First-principles data

## lead nickel tungstate (Pb2NiWO6) (Fm-3m, No. 225), -1% uniaxial strain along [001]
r2SCAN results
CBM effective mass: 2.15 m0

## Al2TeSe (P3m1, No. 156)
r2SCAN results
CBM effective mass: 0.65 m0

## Cd2Y2KCsN4 (I-42m, No. 121), -1.6% biaxial strain in the (001) plane
r²SCAN+rVV10 results
CBM effective mass: 0.25 m0

## Mo4SSe7 (P3m1, No. 156), -1.5% biaxial strain in the (0001) plane, other dimensions held
GFN1-xTB (tight binding) results
remark: doubtful: it relaxed to a cell whose proportions differ from the given one's by over 8%
CBM effective mass: 0.94 m0

## HgCdI4 (P-4m2, No. 115)
PBE+D3(BJ) results
CBM effective mass: 0.23 m0

## AlGa3As3P (Amm2, No. 38)
PBEsol results
CBM effective mass: 0.07 m0

## Mg4CdS3Se2 (R3m, No. 160)
optB88-vdW results
CBM effective mass: 0.22 m0

## yttrium fluoride (YF3) (Fm-3m, No. 225)
mBJ results
CBM effective mass: 1.23 m0

## Sn2OH2 (C2/m)
r2SCAN results
remark: doubtful
CBM effective mass: 0.74 m0

## ScGaO3 (R32)
PBE results
CBM effective mass: 0.43 m0

## Sn2LaKO6 (P4/mmm, No. 123), -2% uniaxial strain along [001]
PBEsol results
CBM effective mass: 0.21 m0

## zirconia (ZrO2) (Pbcn, No. 60)
PBE results
CBM effective mass: 1.43 m0